DFT results

crystal, symmetry, theory, K0 [GPa]
BaMgAuZn2, Imm2, DFT-r2SCAN, 48
Ba₂RhPt₃Ga₄, P4̄m2, DFT-r2SCAN, 91
Pb₂BiAuTe₂S₃, Pmmn, r2SCAN+rVV10, 48
Zr₂Pd₉Au, P4/mmm, DFT-r2SCAN, 177
Sr₃Co(CN)₃, P6₃/m, DFT-r2SCAN, 66
MnVAsO6, P-31c, r2SCAN+U, 136
Nd3UO6Cl3, P63/m, DFT-r2SCAN, 91
AgNbS₂, P6₃/mmc, DFT-r2SCAN, 98
Au₃Zn, I4/mmm, DFT-r2SCAN, 146
BaMnSn2Se4, Cmcm, r2SCAN+rVV10, 48
Pd₄Ga₃Ge, R3, DFT-r2SCAN, 141
Gd₃Sb₅O₁₂, I4̄3m, DFT-r2SCAN, 68
Ti4C2AsP, P-6m2, DFT-r2SCAN, 188
Zr₆BBi₂, P6̄2m, DFT-r2SCAN, 114
Sr₂ZnAl, R3m, r2SCAN+rVV10, 22
ZnInAlSe₄, I4̄, r2SCAN+rVV10, 42
C12H34Cl2N4O2P2Pt, P-1, r2SCAN+rVV10, 13
Ba2AgSn3, Fmmm, DFT-r2SCAN, 39
BaCoSiO4, P63, r2SCAN+U, 76
HfV₂Mn₃, P4/mmm, DFT-r2SCAN, 87
MgTa₅Ir₆, Immm, DFT-r2SCAN, 273
HfSnSe₃, P2₁/m, r2SCAN+rVV10, 31
Pd₃Pt, Cmmm, DFT-r2SCAN, 204
Ba₂PtInO₆, Fm3̄m, DFT-r2SCAN, 154